| compound | space group | system | theory | remark | calculated VBM–CBM gap [eV] | measured |
|---|---|---|---|---|---|---|
| AuIn3P2Te2 | #115 | - | HSE06 | - | 0.25 | - |
| Ca2Cu3Ga | #166 | - | r²SCAN+rVV10 | - | 0.00 | - |
| ScAg2O4 | #88 | fixed ScCu2O4 cell | PBEsol | - | 0.00 | - |
| CdTe2O5 | #15 | - | r²SCANh | - | 3.27 | - |
| Zr3CrN4 | #166 | - | PBEsol | - | 0.00 | - |
| CaGe2P2 | R-3m | +1.6% biaxial strain in the (0001) plane, other dimensions held | HSE06 | - | 0.00 | - |
| Au2In4Sb | #107 | - | r2SCAN | - | 0.00 | - |
| Sr2Cu2Al | #166 | (0001) biaxial strain, ε = +1.2% | HSEsol | - | 0.00 | - |
| TiCoCu | #107 | under an applied pressure of 7.5 GPa | TM | - | 0.00 | - |
| LaGaO3 | #74 | - | HSE06 | - | 5.22 | LaGaO3 (orthorhombic perovskite, Pnma): band gap = 4.4 eV |
| VFe2 | #227 | - | LDA (VWN) | doubtful | 0.00 | - |
| Mn3Fe3Pt2Ni4 | #10 | - | PBEsol | - | 0.00 | - |
| Mn4GaAl3 | #47 | FM | LDA | - | 0.00 | - |
| MgZnSc4Se8 | #216 | - | PBEsol | - | 0.43 | - |
| Mg4ZnHgAs4 | #156 | -3% uniaxial deformation along [0001] | r2SCAN | - | 0.47 | - |
| Rb2ZrI3Br3 | #166 | - | TASK | - | 2.90 | - |
| Fe4Sb4Se3S | #1 | under an applied pressure of 5 GPa | r2SCAN | - | 0.77 | - |
| Mn2Ir | C2/m | at 3 GPa | BEEF-vdW | - | 0.00 | - |
| Sc3S4 | #220 | - | LDA | - | 0.00 | - |
| CaAuIn3 | #107 | - | HSE12+SOC | - | 0.00 | - |
| Y2SnC | #194 | - | r2SCAN | - | 0.00 | - |
| Ni7Pt2 | #162 | - | PBEsol+DMFT | - | 0.00 | - |
| FeSbTe | #14 | +0.75% uniaxial deformation along [100] | AM05 | - | 0.46 | - |
| Ga6AlP6Sb | #160 | - | PBEsol | - | 0.00 | - |